VS₂IBr (space group #2) was studied in rev-vdW-DF2, where its computed lowest direct bandgap equals 0.837 eV.

When unstrained AlSb (F-43m) is measured, the smallest direct gap is 2.21 eV (298 K). AlSb (space group #216) (-1% [111] uniaxial strain) was studied in revPBE0, where its computed lowest direct bandgap equals 2.876 eV.

Ge₅Si₂C (space group #35) (under an applied pressure of 16 GPa) was studied in DFT (LDA) (remark: without LO-TO splitting), where its ω_max(Γ) equals 712 cm⁻¹.

Within DFT-r2SCAN, Mg5S4Te (space group R3m) is found to have a wavenumber of the lowest-lying optical phonon at the Brillouin zone centre (negative if imaginary) of 36.77 cm⁻¹.

Tl4AgBr3I2 (space group C2/m) was studied in PET-MAD-S 1.6 (machine-learned potential) (remark: without LO-TO splitting), where its ω_max(Γ) equals 104 cm⁻¹.

Sr₄O₃F₂ (space group #12) was studied in DFT-HSE06, where its computed lowest direct bandgap equals 4.798 eV.

Sc₂RbCl₇ (space group #65) was studied in AM05, where its computed energy band gap equals 2.45 eV.

AuCuBa₄O₄Cl₂ (space group #12) was studied in DFT-HSE06, where its D_calc equals 5.112 g/cm³, its average nearest-neighbor distance equals 2.357 Å, its lattice constant a equals 19.51 Å, its lattice constant b equals 4.279 Å, its c equals 7.410 Å and its conventional unit-cell parameter β equals 97.20 degrees.

Within PET-MAD-S 1.6 (machine-learned potential), AuCs₂Cl (space group #63) is found to have a Hill shear modulus of 5.32 GPa, an E_VRH of 14.01 GPa, a ν_H of 0.316, a longitudinal wave speed c_L in a polycrystal of 1.996 km s⁻¹, a transverse elastic wave velocity in the polycrystal of 1.035 km s⁻¹ and a Debye temperature from elastic wave velocities of 99.54 K.

Within PET-MAD-S 1.6 (machine-learned potential), ZnBeTeSe (space group #9) is found to have a Hill shear modulus of 36.05 GPa, an E_VRH of 89.54 GPa, a maximum zone-centre phonon frequency ω_max of the modelled cell of 485.5 cm⁻¹, an alloy formation enthalpy from the I4̄2d parent compounds BeZnTe₂ and BeZnSe₂ of 20.44 meV atom⁻¹, a ν_H of 0.242 and a longitudinal wave speed c_L in a polycrystal of 4.516 km s⁻¹.

Sn₂CuNiCo (space group #156) was studied in DFT-PBEsol, where its density of electronic states g(E) within roughly 0.2 eV on either side of the Fermi level equals 0.568 states/eV per atom, its Hill shear modulus equals 59.90 GPa, its E_VRH equals 157.4 GPa, its elastic constant C11 equals 229.4 GPa, its elastic constant C12 equals 122.0 GPa and its elastic constant C13 equals 76.94 GPa.

Within DFT (LDA), Pt2NiSi6 (space group P-3m1) is found to have a computed energy band gap of 0.00 eV.

Within DFT-r2SCAN, Zn2Hg2SeTe3 (space group P3m1) (-2.4% biaxial strain in the (10-10) plane, other dimensions held) (remark: without LO-TO splitting) is found to have an ω_max(Γ) of 199 cm⁻¹.

Zn₂Si₂P₃Sb (space group #5) was studied in DFT-PBEsol (remark: without LO-TO splitting), where its ω_max(Γ) equals 470 cm⁻¹.

Cd3Zn5S8 (space group P3m1) was studied in PBEsol+D3, where its computed lowest direct bandgap equals 1.210 eV.

Within DFT-PBEsol, Al₅Ni₄Nb (space group #123) is found to have a cell volume per atom of 12.6 A^3/atom.

Within PET-OMAD-S (machine-learned potential), Sc6LiCd2Ga3 (space group Immm) is found to have a cell volume per atom of 19.3 A^3/atom.

As2OSeS (space group P1) (-2.4% biaxial strain in the (010) plane, other dimensions held) was studied in r2SCAN+D3(BJ), where its wavenumber of the lowest-lying optical phonon at the Brillouin zone centre (negative if imaginary) equals 49.84 cm⁻¹.

Within DFT-PBEsol, HfRu2In (space group P4/mmm) is found to have a density of electronic states g(E) within roughly 0.2 eV on either side of the Fermi level of 0.594 states/eV per atom, a ⟨v_F⟩ of 4.097 10⁵ m/s, a Hill shear modulus of 90.36 GPa, an E_VRH of 236.2 GPa, an elastic constant C11 of 314.8 GPa and an elastic constant C12 of 138.2 GPa.

Within DFT-r2SCAN, SrZnC2N4 (space group Cmcm) is found to have a mean electronic dielectric constant ε_∞ of 3.375 and a long-wavelength index of refraction (isotropic average) of 1.837.

InHfTe₂ (space group #166) (fixed HfInSe₂ cell) was studied in r2SCAN+SOC, where its density of electronic states g(E) within roughly 0.2 eV on either side of the Fermi level equals 0.425 states/eV per atom and its ⟨v_F⟩ equals 6.872 10⁵ m/s.

NbTi₃CN₃ (space group #99) was studied in DFT-r2SCAN, where its lattice constant a equals 3.045 Å, its c equals 8.610 Å, its D_calc equals 6.043 g/cm³ and its average nearest-neighbor distance equals 2.114 Å.

Within revTPSS, TiAu2Zn (space group Fm-3m) is found to have an E_form of -0.37 eV per atom.

CoYH₆ (space group #166) was studied in vdW-DF2 (remark: without LO-TO splitting), where its ω_max(Γ) equals 1923 cm⁻¹.